Computed values

formula & system & functional & remark & result \\
\hline
amorphous In-Ga-O with In:Ga = 1:5 & O atom (bonded to 1 In and 2 Ga; 3.60 Å from the defect) at interstitial H (charge -1; as a hydroxyl; nearest metals Ga at 2.6 Å, In at 2.7 Å, Ga at 2.8 Å, Ga at 3.1 Å and Ga at 3.2 Å) & LAK on r2SCAN geometries & such values missed their lab check; a learned potential made the glass; metals trap two of the electrons, and in HSE06 such forms are almost never as stable as charge +1; includes a lasting rearrangement of the glass & quadrupole coupling C_Q of ¹⁷O 4.14 MHz \\
amorphous phase of In-Ga-Zn-O with 1:2:1 cation stoichiometry & O atom (bonded to 1 In and 2 Ga; to 2 In and 2 Ga without the defect; 2.82 Å from the defect) at an O vacancy (charge 0; the missing O was bonded to 2 Ga and 2 Zn; nearest metals Ga at 1.3 Å, Zn at 1.8 Å, Zn at 2.0 Å, Ga at 2.4 Å and Ga at 3.2 Å) & r²SCAN & such values missed their lab check; a learned potential made the glass; includes a lasting rearrangement of the glass & quadrupole coupling C_Q of ¹⁷O -4.48 MHz; field-gradient asymmetry η 0.82 \\
amorphous Ga-Zn oxide (Ga:Zn = 2:1) & O atom (bonded to 3 Ga and 1 Zn at 1.85 to 2.40 Å), defect-free, quenched sample 3 & r2SCAN with semicore states & such values missed their lab check; a learned potential made the glass & quadrupole coupling C_Q of ¹⁷O 3.63 MHz \\
amorphous In-Zn oxide (In:Zn = 5:1) & O atom (bonded to 3 In; to 4 In without the defect; 2.67 Å from the defect) at interstitial H (charge -1; as H on metal; nearest metals In at 1.8 Å, In at 1.9 Å, In at 3.0 Å, In at 3.5 Å and Zn at 3.6 Å) & LAK on r2SCAN geometries & such values missed their lab check; a learned potential made the glass; usually not the lowest form at this charge & quadrupole coupling C_Q of ¹⁷O 4.40 MHz \\
amorphous Ga-Zn-O with Ga:Zn = 1:5 & O atom (bonded to 4 Zn at 1.94 to 2.06 Å) (the higher in coupling of 2 such), defect-free, quenched sample 4 & LAK on r2SCAN geometries & such values missed their lab check; a learned potential made the glass & quadrupole coupling C_Q of ¹⁷O 2.90 MHz \\
amorphous In-Zn-O with In:Zn = 1:3 & O atom (bonded to 2 In and 2 Zn; 3.34 Å from the defect) at an O vacancy (charge +2; the missing O was bonded to 1 In and 3 Zn; nearest metals Zn at 2.1 Å, Zn at 2.1 Å, In at 2.5 Å, Zn at 2.8 Å and In at 3.3 Å) & HSE06 on r2SCAN geometries & such values missed their lab check; a learned potential made the glass & quadrupole coupling C_Q of ¹⁷O 4.07 MHz \\
amorphous phase of In-Ga-Zn-O with 2:3:1 cation stoichiometry & O atom (bonded to 2 In and 1 Ga; 3.36 Å from the defect) at an O vacancy holding one H (charge +1; as H on metal; the missing O was bonded to 1 In, 1 Ga and 2 Zn; nearest metals Zn at 1.9 Å, Zn at 2.0 Å, Ga at 2.1 Å, In at 2.4 Å and In at 3.3 Å) & LAK on r2SCAN geometries & such values missed their lab check; a learned potential made the glass & quadrupole coupling C_Q of ¹⁷O 5.40 MHz \\
amorphous Ga-Zn-O with Ga:Zn = 5:1 & O atom (bonded to 3 Ga at 1.87 to 1.95 Å) (the lower in coupling of 2 such), defect-free, quenched sample 3 & r2SCAN with semicore states & such values missed their lab check; a learned potential made the glass; the sign means little, as η is near 1 & quadrupole coupling C_Q of ¹⁷O 4.66 MHz \\
amorphous phase of In-Ga-Zn-O with 1:3:6 cation stoichiometry & O atom (bonded to 1 In, 1 Ga and 2 Zn; 2.39 Å from the defect) at an O vacancy with one H 2.4 Å away (charge -1; as H on metal; the missing O was bonded to 2 In, 1 Ga and 1 Zn; the metals nearest to the vacant site are In at 1.7 Å, Ga at 1.9 Å, Zn at 2.3 Å, In at 2.6 Å and Zn at 3.4 Å) & HSE06 on r2SCAN geometries & such values missed their lab check; a learned potential made the glass; it may ionize in a larger cell; metals trap two of the electrons, and in HSE06 such forms are almost never as stable as charge +1; the sign means little, as η is near 1 & quadrupole coupling C_Q of ¹⁷O 1.19 MHz \\
amorphous phase of In-Ga-Zn-O with 1:3:2 cation stoichiometry & O atom (bonded to 2 Ga and 1 Zn; 3.05 Å from the defect) at an O vacancy (charge 0; the missing O was bonded to 1 In and 2 Zn; nearest metals Zn at 1.8 Å, In at 1.8 Å, Zn at 1.8 Å, In at 3.4 Å and In at 3.4 Å) & HSE06 on r2SCAN geometries & such values missed their lab check; a learned potential made the glass & quadrupole coupling C_Q of ¹⁷O 5.85 MHz \\
amorphous In-Ga-O with In:Ga = 3:1 & O atom (bonded to 3 In; 2.67 Å from the defect) at interstitial H (charge +1; as a hydroxyl; nearest metals In at 2.6 Å, Ga at 2.6 Å, Ga at 2.7 Å, In at 2.9 Å and In at 2.9 Å) & r²SCAN & such values missed their lab check; a learned potential made the glass & quadrupole coupling C_Q of ¹⁷O 1.67 MHz; field-gradient asymmetry η 0.89 \\
amorphous phase of In-Ga-Zn-O with 3:2:1 cation stoichiometry & O atom (bonded to 4 In at 2.12 to 2.50 Å), defect-free, quenched sample 6 & r2SCAN with semicore states & such values missed their lab check; a learned potential made the glass & quadrupole coupling C_Q of ¹⁷O 3.91 MHz \\
amorphous phase of In-Ga-Zn-O with 5:1:3 cation stoichiometry & O atom (of a hydroxyl; neighbours Zn at 2.15 Å (which has 4 O), In at 2.22 Å (6 O), Zn at 2.33 Å (5 O); H at 0.968 Å; 0.97 Å from the defect) at interstitial H (charge -1; as a hydroxyl; nearest metals Zn at 2.5 Å, Zn at 2.8 Å, In at 2.8 Å, In at 2.8 Å and Zn at 2.8 Å) & LAK on r2SCAN geometries & such values missed their lab check; a learned potential made the glass; it may ionize in a larger cell; metals trap two of the electrons, and in HSE06 such forms are almost never as stable as charge +1; includes a lasting rearrangement of the glass & quadrupole coupling C_Q of ¹⁷O -7.36 MHz; field-gradient asymmetry η 0.03 \\
amorphous In-Ga-O with In:Ga = 1:1 & O atom (bonded to 3 In; 2.88 Å from the defect) at an O vacancy holding two H (charge 0; as two H on metals; the missing O was bonded to 3 In and 1 Ga; nearest metals In at 1.9 Å, In at 2.1 Å, Ga at 2.4 Å, In at 2.5 Å and In at 3.9 Å) & HSE06 on r2SCAN geometries & such values missed their lab check; a learned potential made the glass & quadrupole coupling C_Q of ¹⁷O 5.09 MHz \\
amorphous phase of In-Ga-Zn-O with 3:1:1 cation stoichiometry & O atom (bonded to 1 In and 3 Ga; 3.55 Å from the defect) at an O vacancy holding two H (charge +2; as one H on metal and a hydroxyl; the missing O was bonded to 2 In and 1 Ga; nearest metals Ga at 1.7 Å, In at 2.3 Å, In at 2.9 Å, In at 3.3 Å and Zn at 3.4 Å) & HSE06 on r2SCAN geometries & such values missed their lab check; a learned potential made the glass; includes a lasting rearrangement of the glass & quadrupole coupling C_Q of ¹⁷O -2.84 MHz \\
amorphous In2O3 (a-In2O3) & O atom (neighbours In at 2.04 Å (which has 5 O), In at 2.06 Å (6 O), In at 2.07 Å (5 O); 2.57 Å from the defect) at an O vacancy holding one H (charge +1; as H on metal; the missing O was bonded to 4 In; nearest metals In at 2.1 Å, In at 2.1 Å, In at 2.4 Å, In at 2.5 Å and In at 3.5 Å) & HSE06 on r2SCAN geometries & such values missed their lab check; a learned potential made the glass & quadrupole coupling C_Q of ¹⁷O 5.96 MHz; field-gradient asymmetry η 0.27 \\
amorphous In-Ga-O with In:Ga = 2:1 & O atom (bonded to 5 In; 3.02 Å from the defect) at interstitial H (charge -1; as a hydroxyl; nearest metals Ga at 2.6 Å, In at 2.7 Å, In at 2.7 Å, In at 2.8 Å and Ga at 3.0 Å) & r²SCAN & such values missed their lab check; a learned potential made the glass; it may ionize in a larger cell; metals trap two of the electrons, and in HSE06 such forms are almost never as stable as charge +1 & quadrupole coupling C_Q of ¹⁷O 2.04 MHz; field-gradient asymmetry η 0.37 \\
amorphous In-Zn-O with In:Zn = 1:5 & O atom (bonded to 4 Zn at 1.97 to 2.16 Å), defect-free, quenched sample 4 & LAK on r2SCAN geometries & such values missed their lab check; a learned potential made the glass & quadrupole coupling C_Q of ¹⁷O -1.71 MHz \\
amorphous Ga-Zn oxide (Ga:Zn = 1:1) & O atom (bonded to 1 Ga and 3 Zn at 1.84 to 2.13 Å), defect-free, quenched sample 6 & LAK on r2SCAN geometries & such values missed their lab check; a learned potential made the glass & quadrupole coupling C_Q of ¹⁷O -2.95 MHz \\
amorphous In-Zn-O with In:Zn = 2:1 & O atom (bonded to 3 In; 2.73 Å from the defect) at an O vacancy (charge +2; the missing O was bonded to 3 In and 1 Zn; nearest metals Zn at 2.0 Å, In at 2.4 Å, In at 2.5 Å, In at 2.6 Å and In at 3.3 Å) & HSE06 on r2SCAN geometries & such values missed their lab check; a learned potential made the glass & quadrupole coupling C_Q of ¹⁷O -5.27 MHz \\
amorphous phase of In-Ga-Zn-O with 2:1:1 cation stoichiometry & O atom (bonded to 3 In and 1 Zn; 3.39 Å from the defect) at an O vacancy holding two H (charge 0; as two H on metals; the missing O was bonded to 1 In, 2 Ga and 1 Zn; nearest metals Ga at 1.7 Å, Zn at 1.8 Å, In at 2.2 Å, Ga at 3.1 Å and In at 3.7 Å) & LAK on r2SCAN geometries & such values missed their lab check; a learned potential made the glass & quadrupole coupling C_Q of ¹⁷O 2.35 MHz \\
amorphous phase of In-Ga-Zn-O with 10:1:1 cation stoichiometry & O atom (neighbours Ga at 1.84 Å (which has 4 O), Zn at 1.87 Å (4 O), In at 2.12 Å (5 O); 3.0 Å from the defect) at interstitial H (charge -1; as H on metal; nearest metals In at 1.8 Å, In at 2.8 Å, Zn at 2.9 Å, Ga at 3.2 Å and In at 3.2 Å) & HSE06 on r2SCAN geometries & such values missed their lab check; a learned potential made the glass; usually not the lowest form at this charge; includes a lasting rearrangement of the glass & quadrupole coupling C_Q of ¹⁷O 4.93 MHz; field-gradient asymmetry η 0.28 \\
amorphous Ga-Zn oxide (Ga:Zn = 1:2) & O atom (bonded to 1 Ga and 2 Zn; 2.87 Å from the defect) at an O vacancy holding two H (charge 0; as two H on metals; the missing O was bonded to 1 Ga and 3 Zn; nearest metals Ga at 1.7 Å, Zn at 2.2 Å, Zn at 2.4 Å, Zn at 2.5 Å and Zn at 3.3 Å) & HSE06 on r2SCAN geometries & such values missed their lab check; a learned potential made the glass; includes a lasting rearrangement of the glass & quadrupole coupling C_Q of ¹⁷O 4.87 MHz \\
amorphous phase of In-Ga-Zn-O with 5:1:6 cation stoichiometry & O atom (bonded to 3 In and 1 Zn; 2.54 Å from the defect) at interstitial H (charge -1; as H on metal; nearest metals Zn at 1.7 Å, Zn at 1.9 Å, In at 2.3 Å, Zn at 2.5 Å and Zn at 3.1 Å) & HSE06 on r2SCAN geometries & such values missed their lab check; a learned potential made the glass; usually not the lowest form at this charge; includes a lasting rearrangement of the glass & quadrupole coupling C_Q of ¹⁷O -1.87 MHz \\